DFT results

Calculations on Rb5AuO2Te (P4/mmm) with SevenNet-l3i5 (machine-learned potential) yield a B_0 of 20 GPa. With PET-OMAD-S+D3(BJ) (machine-learned potential), we obtain for CsKCa2Sb2 (No. 99) a B_0 of 22 GPa. Calculations on Gd3CuAg2O6 (No. 12) with DFT-HSE06 yield a B_0 of 112 GPa. Calculations on ordered HgS0.25Se0.75 (No. 8) with Stillinger-Weber (force field) yield a B_0 of 55 GPa. Calculations on Ta3Mo2 (No. 166) with EAM (force field) yield a B_0 of 214 GPa. With rVV10, we obtain for WHfSe3Te (No. 156) a B_0 of 40 GPa. With SevenNet-l3i5 (machine-learned potential), we obtain for HfV2SiC4 (No. 156) (remark: doubtful: it relaxed to a cell whose proportions differ from the given one's by over 8%) a B_0 of 188 GPa. With HSE12s, we obtain for Sc2PtAg (No. 123) a B_0 of 103 GPa. With GFN1-xTB (tight binding), we obtain for Cu7Ga (No. 225) a B_0 of 69 GPa. Calculations on Ti2Ta2C3 (No. 12) with PET-OMat-S (machine-learned potential) yield a B_0 of 216 GPa. With PET-MAD-S 1.6+D3(BJ) (machine-learned potential), we obtain for Cs2SrHgCl6 (No. 225) a B_0 of 28 GPa. Calculations on CaTiAu2Ge (No. 119) with DFT-HSE06 yield a B_0 of 92 GPa. With DFT-PBEsol, we obtain for Al2GeTe (I-42d) a B_0 of 54 GPa. With DFT-PBEsol, we obtain for Ba2Ag2Bi2Se5S (No. 6) a B_0 of 42 GPa. Calculations on Ti2PtCuAl4 (Amm2) with PET-MAD-S 1.6 (machine-learned potential) yield a B_0 of 123 GPa. With MACE-MPA-0 (machine-learned potential), we obtain for MgB2SiO6 (No. 148) a B_0 of 168 GPa. With DFT-PBEsol, we obtain for NaLi2H3I2ClBr3 (P1) a B_0 of 10 GPa. With DFT-PBEsol, we obtain for Sc3PTe2 (No. 139) a B_0 of 71 GPa. With PET-OMat-S (machine-learned potential), we obtain for KLiCu2Br4 (No. 23) a B_0 of 10 GPa. Calculations on Li2MgCdN2 (No. 160) with DFT-PBEsol yield a B_0 of 99 GPa. With PET-OMat-S (machine-learned potential), we obtain for Ru3HgSiGe (No. 139) a B_0 of 181 GPa. With PET-OMat-S (machine-learned potential), we obtain for V6Cu3Ag (No. 38) a B_0 of 157 GPa. With DFT-PBEsol, we obtain for LuInO2F2 (No. 7) a B_0 of 135 GPa. With DFT-PBEsol, we obtain for CaYAgS3 (No. 12) a B_0 of 68 GPa.